Simulation summary

[r2SCAN] titanium carbosilicide (Ti3SiC2) (space group #194), Fe replacing C (Fe_{C}): partial charge on iron from Bader analysis = -1.08 e, local magnetic moment on Fe = 0 Bohr magnetons, defect relaxation volume = 11.4 Å³, closest Fe-Ti contact = 2.10 Å, closest Fe-Si contact = 2.55 Å
[r2SCAN] molybdenum monophosphide (MoP) (space group #187), Fe diffusion by exchange with a vacancy, Mo-site substitutional–vacancy pair, vacancy also on the Mo site: Bader charge on Fe in the most stable configuration = 0.62 e, local magnetic moment on Fe in the most stable configuration = 2.26 Bohr magnetons, relaxation volume Ω_rel of the lowest-energy state = -5.1 Å³, shortest Fe-P distance in the lowest-energy state = 2.40 Å